1. RhPSe [P2₁/c, monoclinic]: r2SCAN G 87.6 GPa, Young's modulus (Y) 219 GPa, Poisson ratio 0.25, volumetric mass density 6.91 g/cc, bulk modulus under hydrostatic loading 146 GPa, universal elastic anisotropy index 0.54 [experiment: RhPSe (pyrite-type derivative): density 7.26 g/cm³ (298 K, ordered, X-ray density)]
2. Cr₃Pd₇ [C2/m, monoclinic]: r2SCAN G 61.4 GPa, Young's modulus (Y) 163 GPa, Poisson ratio 0.33, volumetric mass density 10.1 g/cc, bulk modulus under hydrostatic loading 162 GPa, universal elastic anisotropy index 0.88